ZnIr2V (P4/mmm), (110) slab, 7.9 Å film by r²SCAN -> electronic density of states near the Fermi level (within about 0.2 eV) 0.768 states/eV per atom
Ni2ZrLaGe2 (P-3m1), (11-20) slab, 6.3 Å film by r²SCAN -> electronic density of states near the Fermi level (within about 0.2 eV) 0.872 states/eV per atom
CaLaPdAu, (110) film, about 10 Å thick, with Ni for the outermost Au by SOGGA -> electronic density of states near the Fermi level (within about 0.2 eV) 0.743 states/eV per atom
W2NbSi6 (I4/mmm), (110) slab, 9.1 Å film by r²SCAN -> electronic density of states near the Fermi level (within about 0.2 eV) 0.493 states/eV per atom
Mo2NbS5Se (Cm), two-dimensional crystal, 2 layers by r2SCAN+D3(BJ) -> electronic density of states near the Fermi level (within about 0.2 eV) 0.319 states/eV per atom
Sn2Al2La3 (Immm), (010) slab, 6.8 Å film by HSE -> electronic density of states near the Fermi level (within about 0.2 eV) 0.746 states/eV per atom
CuNiBa6 (P-31c), (10-10) slab, 13.2 Å film by r²SCAN -> electronic density of states near the Fermi level (within about 0.2 eV) 0.933 states/eV per atom
Ni3Fe2Mn (Amm2), (110) slab, 4.9 Å film by GGA-PBEsol -> electronic density of states near the Fermi level (within about 0.2 eV) 1.159 states/eV per atom, spin polarization P close to the Fermi level -49.00 %, largest local magnetic moment (spin contribution) 3.649 Bohr magnetons
InPd2Ti2 (P4/mbm) by LDA -> electronic density of states near the Fermi level (within about 0.2 eV) 0.874 states/eV per atom
Hf3Mo2Pd (Cmmm), (010) surface, 20.6 Å film by r²SCAN -> electronic density of states near the Fermi level (within about 0.2 eV) 0.963 states/eV per atom
InNiSc2 (P4/mmm) by HSE -> electronic density of states near the Fermi level (within about 0.2 eV) 0.437 states/eV per atom, avg. Fermi velocity vF 5.568 10⁵ m/s
ordered Mg2.5Zn0.5Cu2 (P4/mmm), (101) slab, 9.2 Å film by r²SCAN -> electronic density of states near the Fermi level (within about 0.2 eV) 0.342 states/eV per atom
Ru5Cr8 (R-3m), (10-11) slab, 7.9 Å film by HSE -> electronic density of states near the Fermi level (within about 0.2 eV) 0.696 states/eV per atom
ZnAgPtSc (F-43m), (110) slab, 6.8 Å film by r2SCAN+rVV10+SOC -> electronic density of states near the Fermi level (within about 0.2 eV) 0.556 states/eV per atom
PtSrSb (P-6m2) by rev-vdW-DF2 -> electronic density of states near the Fermi level (within about 0.2 eV) 0.511 states/eV per atom, avg. Fermi velocity vF 5.975 10⁵ m/s
AgCu2Sn4, (10-11) film, about 7 Å thick (on the ordered crystal's own axes) by optB86b-vdW -> electronic density of states near the Fermi level (within about 0.2 eV) 0.418 states/eV per atom
SnGaPt2Ca (P4/nmm), (101) slab, 7.9 Å film by HSE -> electronic density of states near the Fermi level (within about 0.2 eV) 0.387 states/eV per atom
AlPd2Sr (Pmmn), (100) slab, 8.6 Å film by HSE03 -> electronic density of states near the Fermi level (within about 0.2 eV) 0.341 states/eV per atom
TiZrN (Pmmn) by r2SCAN+SOC -> electronic density of states near the Fermi level (within about 0.2 eV) 0.676 states/eV per atom
ZnAg4Ca5 (P4/mmm) by SOGGA -> electronic density of states near the Fermi level (within about 0.2 eV) 0.736 states/eV per atom
Ta3IrRh2 (P4/mmm), (101) surface, 8.3 Å film by r²SCAN -> electronic density of states near the Fermi level (within about 0.2 eV) 0.889 states/eV per atom
CuMo4Nb5 (P4/mmm) by HSE -> electronic density of states near the Fermi level (within about 0.2 eV) 0.662 states/eV per atom
CuAg5 (Amm2), (010) slab, 5.6 Å film by GGA-PBEsol -> electronic density of states near the Fermi level (within about 0.2 eV) 0.365 states/eV per atom
CaAg2In, (10-10) film, about 8 Å thick (on the ordered crystal's own axes), with Zn for the outermost Ag by HISS (remark: doubtful) -> electronic density of states near the Fermi level (within about 0.2 eV) 0.330 states/eV per atom
Ir2TaTi (P4/mmm) by r2SCAN+SOC -> electronic density of states near the Fermi level (within about 0.2 eV) 0.468 states/eV per atom, avg. Fermi velocity vF 4.484 10⁵ m/s
Y2LaMg5 (I4/mmm), (100) slab, 13.2 Å film by HISS -> electronic density of states near the Fermi level (within about 0.2 eV) 0.763 states/eV per atom
ZrNbSe4 (P2/m), sheet, 2 layers by r²SCAN -> electronic density of states near the Fermi level (within about 0.2 eV) 0.435 states/eV per atom
Heusler GaNi2Sc, (110) slab, 10.5 Å film by r²SCAN -> electronic density of states near the Fermi level (within about 0.2 eV) 0.658 states/eV per atom
Sc2C (P-3m1), (11-20) slab, 6.6 Å film by GGA-PBEsol -> electronic density of states near the Fermi level (within about 0.2 eV) 0.718 states/eV per atom
Ru5NbTa2Ti2 (P4/mmm) by r²SCAN -> electronic density of states near the Fermi level (within about 0.2 eV) 0.477 states/eV per atom
Ni2PdPt, (11-20) thin film, about 8 Å thick, with Fe for the outermost Pd by HSE -> electronic density of states near the Fermi level (within about 0.2 eV) 0.284 states/eV per atom, spin polarization P close to the Fermi level -36.39 %, largest local magnetic moment (spin contribution) 3.415 Bohr magnetons
CdNa6Ge2 (C2/m), (010) slab, 7.8 Å film by r²SCAN -> electronic density of states near the Fermi level (within about 0.2 eV) 0.361 states/eV per atom